Simulation summary

Formula & Case & Functional & Remark & Result \\
\hline
gas-phase dissociative ionization e⁻ + CrCp(CO)(NO) → CrCp(NO)⁺ + CO + 2 e⁻ & - & ωB97M-V//ωB97X-D3(BJ) & not checked against measurements; spin-contaminated; a ground state's spin is unsure & minimum energy thermochemically required for the reaction at 0 K 8.26 eV \\
Ge(100)-(2×1) with every dimer capped by one OH and one H, the OH groups aligned on one side of the row & reacted ClF3 (split into ClF (with no bond to the surface) and 2 × F (on Ge)), surface coverage 0.78 nm⁻² & r2SCAN on r2SCAN+rVV10 geometries & other products may be lower & ΔVL on adsorption with respect to the adsorbate-free substrate 0.55 eV \\
adsorbate-free monoclinic HfO₂(001) surface & ordered monolayer of the sulfonic acid C10H5F17O3S (R-SO3H → RSO3* + H*, R = 1H,1H,2H,2H-perfluorodecyl, H* on a surface anion), molecules packed at 2.53 per nm², 2 to a cell & rev-vdW-DF2 & not checked against measurements; the surface may rebuild to a lower form; includes a rearrangement of the surface & monolayer formation energy per molecule from the uncoated substrate and the vapor (negative values favorable) -3.65 eV; reaction energy per unit area relative to the uncoated surface and gas-phase molecules (negative = favorable) -9.2 eV/nm² \\
AlN (wurtzite), Zn content 16.7% and Hf content 16.7% of cation sites & (0001) epitaxial film, biaxial strain of +3%, alloy modelled by one Al₃₂Zn₈Hf₈N₄₈ SQS, spatially uniform P reversal passing through hexagonal BN-like layers & DFT (LDA) & the same calculation in r2SCAN+rVV10 missed its lab check; real films switch at far lower fields & intrinsic Ec from the steepest slope of the path (forward) 13.9 MV/cm; Ec,int from the path's maximum slope, backward direction 13.4 MV/cm \\
Y- and Cl-doped o-Hf₀.₅Zr₀.₅O₂ (Pca2₁), Y on 6.25% of cation sites and Cl on 3.12% of anion sites & zero stress, single Hf₁₅Zr₁₅Y₂O₆₂Cl₂ SQS, single domain, axis 1 ∥ long axis, axis 3 ∥ P (fluorite reference) & DFT (LDA) & not checked against measurements & stiffness matrix element C11 391 GPa; stiffness matrix element C22 367 GPa; stiffness matrix element C33 353 GPa; stiffness matrix element C23 125 GPa; stiffness matrix element C13 120 GPa; stiffness matrix element C12 159 GPa \\
layered hexagonal (held flat) Al0.75Sc0.25N with C on 2.08% of the anion sites and O on 2.08% of the anion sites & zero stress, one Al₃₆Sc₁₂CN₄₆O special quasirandom structure (SQS) & DFT (PBEsol) & not checked against measurements & a 3.396 Å; lattice parameter c 4.266 Å \\
orthorhombic antipolar HfO₂ (space group No. 61, Pbca) containing strontium on 6.25% of its cation sites and charge-balancing oxygen vacancies on 3.12% of its O sites & Hf₃₀Sr₂O₆₂ SQS supercell, one configuration, matched to the polar phase's (111) plane at +2% biaxial strain, own lowest-energy orientation & DFT (PBEsol) & not checked against measurements & theoretical energy band gap (counting any defect levels) 4.07 eV \\
Mo(110)/m-HfO₂(010)/Mo(110) (+5.6 O/nm²) & O atom (bonded to 2 Hf at 2.10 to 2.11 Å and 2 Mo at 2.12 to 2.18 Å; 2.6 Å from the defect's centre; 1.7 Å into the monoclinic HfO2(010) from the electrode's outer plane) at interstitial O (1.5 Å outside the electrode's outer plane) in a stack & LAK ΔSCF on r2SCAN geometries & atoms' shifts narrowly missed their lab check; one small model of the interface; the oxide's binding energies are probably too high & Fermi-level-referenced O 1s binding energy (calibrated with one measured line) 530.44 eV \\